DFT results

r²SCAN+U+rVV10 gives the (111) surface of cuprite (Cu₂O) a surface energy of 0.97 J/m2. r2SCAN meta-GGA gives the (105) surface of Co₅SiB₂ (space group I4/mcm) a surface energy of 2.55 J/m2.